* GeBiSbTe4, two-dimensional crystal, uniaxial strain ε_yy = -1%, y in-plane and ⊥ shortest lattice vector: PBEsol (remark: doubtful) electron affinity 4.9 eV
* PdAu2In2Sb (space group P-4m2): r2SCAN+rVV10 (remark: doubtful: it includes the strain energy of another functional's geometry) ΔH_f -0.1 eV per atom